DFT results

[DFT-r2SCAN] Nb13Ta3(211) (Amm2): surface energy = 2.45 J m-2
[DFT-r2SCAN] Pb3Zr5(11-20) (P6_3/mcm): surface energy = 1.42 J m-2
[DFT-r2SCAN] La3O6Sn(10-10) (R-3): surface energy = 0.81 J m-2
[DFT-r2SCAN] cubic BaTiO3 (Pm-3m), (100) surface: surface energy = 1.14 J m-2